formula  symmetry  functional  ⟨d⟩ from the Pb site to its 12 NNs [Å]
Ca3Pb6BiSb2  C2/m  DFT-PBEsol  3.434